First-principles data

* clean Mo(110), reaction HfCp2Cl2 → C10H9Cl2Hf* + H* (by C-H scission; HfCp2Cl2 = dichlorobis(cyclopentadienyl)hafnium), lateral cell area 1.12 nm², under 10 Pa of gas: transition-state theory on rev-vdW-DF2//r2SCAN+rVV10 (remark: this method missed its lab check on sticking probabilities; from a constrained structure, not a true saddle; with estimated vibrations) log10 of the rate constant of the reverse reaction in s⁻¹ at 250 °C -5.3, log10 of the reaction probability at 250 °C 0.0
* clean W(110), reaction Si2Cl6 → Si2Cl3* + Cl* + Cl* + Cl* (in which further bonds part too), lateral cell area 1.13 nm², under 10 Pa of gas: transition-state theory on rev-vdW-DF2//r2SCAN+rVV10 (remark: this method missed its lab check on sticking probabilities; a lower, reacted state exists; other bonds change too) log10 of the rate constant of the reverse reaction in s⁻¹ at 250 °C -34.6
* amorphous Si3N4 with 4.3 NH2 and 4.3 NH per nm², reaction N-H* + BCl3 → N-BCl2* + HCl, 1.16 nm² cell, gas at 10 Pa: transition-state theory on ωB97M-V//r2SCAN+rVV10 (remark: r2SCAN+rVV10 missed its lab check on sticking probabilities; its edge-sharing tetrahedra may be unusually reactive; one patch of a glass that a learned potential made; the adsorbed by-product has given its proton to another atom; the slab has a lower form) log10 of the rate constant of the reverse reaction in s⁻¹ at 250 °C 10.4
* clean Cu(111), reaction MoCl5 → MoCl4* + Cl* at a full inhibitor layer of pyridine (bound by pyridine → C5H4N* + ½ H2; 4.7 per nm²), lateral cell area 1.48 nm², under 10 Pa of gas: transition-state theory on optB88-vdW//r2SCAN+rVV10 (remark: not checked against measurements; a product has no bond to the surface, and might desorb; each molecule is taken to wait as the bound ion; from a constrained structure, not a true saddle; the inhibitors move aside, over an unknown barrier; the top may be a constrained point on the way into the layer; with estimated vibrations) log10 of the rate constant of the reverse reaction in s⁻¹ at 400 °C 7.4
* bare TiN(100) slab, reaction [C4H9O3P]H* + RuO4 → [C4H9O3P]ORuO2(OH)* at a full inhibitor layer of butylphosphonic acid (bound by BuPO3H2 → PC4H10O3* + ½ H2; 5.6 per nm²), lateral cell area 1.78 nm², under 10 Pa of gas: transition-state theory on optB88-vdW//r2SCAN+rVV10 (remark: not checked against measurements; an unconfirmed saddle; its electronic state is in doubt; with estimated vibrations) log10 of the rate constant of the reverse reaction in s⁻¹ at 250 °C -5.8, log10 of the reaction probability at 250 °C -10.8
* a-SiO2 with an OH site density of 4.1 sites/nm², reaction O-H* + Ru(acac)3 → O-Ru(acac)2* + Hacac (Ru(acac)3 = tris(acetylacetonato)ruthenium) at a full inhibitor layer of acetic acid (bound by AcOH + OH* → C2H3O2* + H2O; 3.4 per nm²), less one molecule per cell,, lateral cell area 1.45 nm², under 10 Pa of gas: transition-state theory on HSE06-D3(BJ)//r2SCAN+rVV10 (remark: not checked against measurements; from a constrained structure, not a true saddle; one patch of a glass that a learned potential made; the slab has a lower form; the top may be a constrained point on the way into the layer; with estimated vibrations) log10 of the rate constant of the reverse reaction in s⁻¹ at 250 °C 3.9, log10 of the reaction probability at 250 °C -15.5
* a-Al2O3 with an OH site density of 7.2 sites/nm², reaction O-H* + Mo(NtBu)2(NMe2)2 → O-Mo(NtBu)2(NMe2)* + HNMe2 (Mo(NtBu)2(NMe2)2 = bis(tert-butylimido)bis(dimethylamido)molybdenum) at a full inhibitor layer of bis(dimethylamino)dimethylsilane (bound by SiMe2(NMe2)2 + H* → SiC4H12N* + C2H7N; 1.8 per nm²), lateral cell area 1.11 nm², under 10 Pa of gas: transition-state theory on HSE06-D3(BJ)//r2SCAN+rVV10 (remark: not checked against measurements; an unconfirmed saddle; one patch of a glass that a learned potential made; the slab has a lower form; with estimated vibrations) log10 of the rate constant of the reverse reaction in s⁻¹ at 250 °C 9.9, log10 of the reaction probability at 250 °C -15.7
* a-HfO2 with an OH site density of 6.7 sites/nm², reaction O-H* + SiPh(OMe)3 → O-SiPh(OMe)2* + MeOH (SiPh(OMe)3 = trimethoxy(phenyl)silane), lateral cell area 1.19 nm², under 10 Pa of gas: transition-state theory on optB88-vdW//r2SCAN+rVV10 (remark: r2SCAN+rVV10 missed its lab check on sticking probabilities; one patch of a glass that a learned potential made; the saddle covers only part of the step) log10 of the rate constant of the reverse reaction in s⁻¹ at 250 °C 7.8, log10 of the reaction probability at 250 °C -0.1
* (0001) face of ruthenium with atomic oxygen adsorbed in one of every four hcp hollows (2×2 periodicity), reaction Ru(EtCp)2 → C14H17Ru* + H* (by C-H scission, on the surface's metal atoms; Ru(EtCp)2 = bis(ethylcyclopentadienyl)ruthenium), lateral cell area 1.01 nm², under 10 Pa of gas: transition-state theory on rev-vdW-DF2//r2SCAN+rVV10 (remark: this method missed its lab check on sticking probabilities) log10 of the rate constant of the reverse reaction in s⁻¹ at 250 °C 10.9, log10 of the reaction probability at 250 °C 0.0
* bare C54-TiSi2(001) slab, reaction Ru(chd)(CO)3 → C9H7O3Ru* + H* (by C-H scission; Ru(chd)(CO)3 = tricarbonyl(1,3-cyclohexadiene)ruthenium), lateral cell area 1.57 nm², under 10 Pa of gas: transition-state theory on rev-vdW-DF2//r2SCAN+rVV10 (remark: this method missed its lab check on sticking probabilities; the product is barely a minimum; the slab has a lower form; with estimated vibrations) log10 of the rate constant of the reverse reaction in s⁻¹ at 250 °C 11.0